- AgCd₂GaSe₄ (I4̄2m), selenium-site arsenic, 1 out of 16: CAM-B3LYP calculated gap between filled and empty levels 3.032 eV, net spin moment of the cell 1 μB, largest spin moment on one atom 0.338 μB
- Ba2TiSnO6 (Fm-3m): DD-r²SCANH calculated widest gap near the Fermi level 5.090 eV, calculated gap between filled and empty levels 5.090 eV